Simulation summary

When antifluorite dimagnesium carbide is calculated with GGA-PBEsol, the a is 5.424 Å.

We ran HSE on trigonal Hf$_{5}$Mo$_{5}$Ge$_{6}$ in P321 and found that its D(E) averaged from about 0.4 eV below to about 0.4 eV above E$_{F}$ is 0.473 states/eV per atom.

When oxygen-site selenium in monoclinic Sr$_{2}$Bi$_{2}$O$_{2}$S$_{3}$ in C2/m (1 in 6) is calculated with mBJ, the calculated widest gap in the density of states around E$_{F}$ is 2.331 eV and the calculated occupied-unoccupied gap is 2.331 eV.

When a neutral nickel-on-titanium antisite in monoclinic TiNi$_{3}$Si$_{4}$ in Pm (32-atom cell) is calculated with r²SCAN, the avg. 1NN radial relaxation around the defect (+ outward, − inward) is -0.042 Å and the greatest distance moved by any host atom is 0.206 Å.

We ran AM05 on tellurium-site arsenic in tetragonal Mg$_{2}$SiTe$_{4}$ in I$\bar{4}$2m (1 in 20) (remark: doubtful: it includes the strain energy of another functional's geometry) and found that its energy of substitution is 1.30 eV.

When copper-site zinc in wurtzite-derived beta-copper gallium oxide (1 in 8) is calculated with r2SCAN+D3(BJ), the calculated occupied-unoccupied gap is 0.000 eV.

We ran r²SCAN on the tetragonal Y$_{5}$Ru$_{4}$Ni(1 1 0) surface in P4/mmm (9.5 Å film) (remark: doubtful) and found that its D(E) averaged from about 0.2 eV below to about 0.2 eV above E$_{F}$ is 0.878 states/eV per atom.

When the orthorhombic LiSb$_{3}$O$_{4}$Cl$_{2}$(1 1 0) surface in Amm2 (5.6 Å film) is calculated with GGA-PBEsol (remark: doubtful: the cell's symmetry or starting geometry may have kept it from a lower structure), the ionisation energy is 5.23 eV.

When SnGeS2Se2 in P222 is calculated with PET-MAD-S 1.6+D3(BJ) (machine-learned potential) (remark: doubtful: it relaxed to a cell whose proportions differ from the given one's by over 8%), the atomic volume is 29.6 A^3/atom.

When the orthorhombic ScZr$_{5}$Rh$_{6}$(0 1 0) surface in Cmmm (20.7 Å film) is calculated with HSE, the D(E) averaged from about 0.2 eV below to about 0.2 eV above E$_{F}$ is 0.625 states/eV per atom.

When a neutral vacancy on the potassium sublattice in trigonal potassium fluorogermanate (27-atom cell, from the pure elements) is calculated with GGA-PBEsol, the formation energy E$_{f}$ is 7.06 eV.

When a neutral Ta vacancy (site 1 of 5) in HfTa7C8 in P2/m (32-atom cell) is calculated with HSE, the D(E) averaged from about 0.4 eV below to about 0.4 eV above E$_{F}$ is 0.230 states/eV per atom.

When the tetragonal Ru$_{4}$Pt$_{3}$(1 1 0) surface in I4/mmm (3.8 Å film) is calculated with r²SCAN, the D(E) averaged from about 0.2 eV below to about 0.2 eV above E$_{F}$ is 1.445 states/eV per atom.

We ran r2SCAN+SOC on CaRuRhC2 in I-4m2 and found that its atomic volume is 14.0 A^3/atom.

We ran r²SCAN on the trigonal AuCu$_{2}$Sn$_{3}$(10$\bar{1}$0) surface in P$\bar{3}$m1 (10.9 Å film) and found that its D(E) averaged from about 0.2 eV below to about 0.2 eV above E$_{F}$ is 0.421 states/eV per atom.

When the tetragonal ScZrZn$_{2}$(1 1 0) surface in P4/mmm (11.5 Å film) is calculated with r²SCAN, the calculated band gap E$_{g}$ is 0.00 eV.